Calculated properties

* orthorhombic Mo1 P2 [Cmc2₁, no. 36], (100) surface plane, film 7.8 angstroms in thickness: LDA (remark: doubtful: it includes the strain energy of another functional's geometry) γ_surf 2.74 J/m²
* orthorhombic Ag1 In1 S4 Sb1 [Imma, no. 74], sulfur-site phosphorus (P(S)) (next to 1 Ag, 1 In and 2 Sb), site fraction 1/16: r²SCAN a-axis lattice constant 7.623 Å, lattice parameter b 7.701 Å, unit-cell parameter c 11.02 Å, average distance from the dopant site to its 4 nearest neighbors 2.544 Å, ΔV_atom/V_atom -0.401 %
* cubic Cr2 Ti1 [Fd3̄m, no. 227], titanium-site lanthanum (La(Ti)), site fraction 1/8: MS1 average DOS within approximately ±0.4 eV of the Fermi level 0.761 states/eV per atom
* orthorhombic Ni4 Pd5 [Immm, no. 71], (010) surface plane, film 8.0 angstroms in thickness: PBEsol electron work function 4.70 eV
* tetragonal Au8 Rh1 [I4/mmm, no. 139], (001) surface plane, film 8.1 angstroms in thickness: N12 average DOS within approximately ±0.2 eV of the Fermi level 0.556 states/eV per atom
* monoclinic Nb2 S2 Se4 W1 [Cm, no. 8]: HSE06+D3(BJ) (remark: doubtful: it includes the strain energy of another functional's geometry) formation energy from the elements -0.85 eV per atom
* Li3YAs2 [P-3m1]: PET-MAD-S 1.6 (machine-learned potential) C44 45.33 GPa, isotropic Poisson ratio (VRH) 0.189, aggregate compressional wave velocity VP 5.269 km/s, transverse acoustic velocity vT in polycrystalline form 3.263 km/s, elastic Debye temperature θD 412.8 K
* Cs2GeP2 [Ibam], Sb substituting for Ge, 1 in 6: LDA (remark: doubtful: the moment doesn't fit the electron count, so bands are partly filled on this k-mesh) net spin magnetic moment per cell 0.774 μ_B, maximum spin magnetic moment on a single atom 0.148 μ_B
* tetragonal Cr1 Mo2 N2 Ta1 [P4mm, no. 99], tantalum-site lead (Pb(Ta)), site fraction 1/4: r²SCAN (remark: doubtful) average DOS within approximately ±0.4 eV of the Fermi level 0.418 states/eV per atom, degree of spin polarisation around EF 7.29 %, net spin magnetic moment per cell 8.166 μ_B, maximum spin magnetic moment on a single atom 2.579 μ_B
* tetragonal Bi4 Ca2 Sn1 [I4/mmm, no. 139], neutral bismuth-site vacancy (V(Bi)), periodic cell with 28 atoms: r²SCAN average DOS within approximately ±0.4 eV of the Fermi level 0.451 states/eV per atom
* monoclinic Cu1 Mg1 Si2 Sr1 Zn1 [C2/m, no. 12]: AM05 average DOS within approximately ±0.4 eV of the Fermi level 0.345 states/eV per atom
* Pt1 S1 Si1, (100)-oriented film, about 9 Å thick, with oxygen in place of the outermost sulfur: MS-B86bl conduction band minimum below the vacuum level 4.74 eV
* MgAgCu2 [I-4m2], (100) surface, 7.7 Å film: r²SCAN+D4 (remark: doubtful) average DOS within approximately ±0.2 eV of the Fermi level 0.299 states/eV per atom
* cubic Pd1 Ti1 Zn2 [F4̄3m, no. 216], neutral titanium-site vacancy (V(Ti)), periodic cell with 32 atoms: HSE03 average DOS within approximately ±0.4 eV of the Fermi level 0.465 states/eV per atom
* Eu1 F1 Sb1 Zn1, (100)-oriented film, about 8 Å thick, with phosphorus in place of the outermost antimony: PBEsol IP 2.46 eV
* rhombohedral Au1 Ba6 Pd1 Pt2 [R3, no. 146], platinum-site copper (Cu(Pt)) (site 1 of 2), site fraction 1/6: optPBE-vdW average DOS within approximately ±0.4 eV of the Fermi level 0.628 states/eV per atom
* tetragonal Ba2 I2 Mg1 S2 [I4/mmm, no. 139], (100) surface plane, film 9.9 angstroms in thickness: TM calculated minimum direct band gap 2.923 eV
* tetragonal Ni1 Si2 [I4/mmm, no. 139], nickel-site gold (Au(Ni)), -0.75% equibiaxial strain parallel to (001), Au doping level 12.5%: rev-vdW-DF2 average DOS within approximately ±0.4 eV of the Fermi level 0.309 states/eV per atom
* Cr4N [Fdd2], (010) surface, 9.2 Å film: HSE06 (remark: doubtful: it includes the strain energy of another functional's geometry) γ_surf 2.67 J/m²
* tetragonal Ag1 C2 Na1 [P4/mmm, no. 123]: PBEsol bulk modulus 42 GPa
* rhombohedral Cr1 O2 Sn1 [R3̄m, no. 166], oxygen-site sulfur (S(O)), site fraction 1/14: PBEsol+DMFT max. long-lived d moment (PM state) 2.961 μ_B, largest unscreened (instantaneous) d-shell local moment 3.116 μ_B
* rhombohedral Cd1 Cs2 K2 P2 [R3̄m, no. 166]: LDA mean atomic volume 37.1 Å3/atom
* orthorhombic Co4 Fe1 Mn3 [Pmm2, no. 25]: PBEsol formation energy from the elements -0.02 eV per atom
* monoclinic ordered ZnS₀.₂Te₀.₈ [Cm, no. 8], tellurium-site phosphorus (P(Te)) (site 2 of 2), site fraction 1/12: r²SCAN a-axis lattice constant 7.220 Å, lattice parameter b 20.97 Å, unit-cell parameter c 4.175 Å, average distance from the dopant site to its 4 nearest neighbors 2.314 Å, ΔV_atom/V_atom -2.621 %